a-InGaZnO4 (cooling rate 270 K/ps), O atom (bonded to 3 In and 1 Ga; 3.59 Å from the defect) at an O vacancy (charge 0; the missing O was bonded to 2 In and 1 Ga; nearest metals Ga at 1.7 Å, In at 2.0 Å, In at 2.5 Å, Zn at 2.9 Å and In at 3.0 Å); DFT (r2SCAN) (remark: not checked against measurements; a learned potential made the glass; with the core hole its sign may differ); initial-state ΔBE(O 1s) vs. the O mean in the defect-free film 0.52 eV; initial-state O 1s core-level binding energy shift relative to the same atom in the defect-free structure 0.12 eV